First-principles data

## hexagonal AgSrSb [#187]
DFT (PBEsol) results
DOS within ~0.2 eV of E_F: 0.230 states/eV per atom
Fermi-surface average of v_F: 3.905 10⁵ m/s
isotropic shear modulus μ (Hill approximation): 26.11 GPa
Young's modulus E in the Hill approximation: 66.46 GPa
C11: 114.8 GPa
C12: 52.73 GPa